First-principles data

Ni$_{4}$NaCsAs$_{4}$ [P4/mmm, No. 123] by r2SCAN → root-mean-square Fermi velocity 5.05 10⁵ m/s, ratio of the middle to the lowest plasma frequency 4.2
GaNiPa [F$\bar{4}$3m, No. 216], temperature: 300 by Boltzmann equation in PET-OMat (on a structure that the potential relaxed and DFT didn't) → free path beyond which half of the heat is carried at 300 K by the Boltzmann equation in a learned potential 50.3 nm
cupric sulfide (CuS) [P$\bar{3}$m1, No. 164] by PBEsol → resistivity at 300 K of a square wire 8 nm wide 39.5 μΩ cm
Ga$_{2}$Cu$_{2}$Ca [I4/mmm, No. 139] by r2SCAN → density 5.78 g/cm³, energy above competing phases 28 meV/atom, cohesive energy 3.44 eV/atom, states at Fermi level 0.45 per eV per atom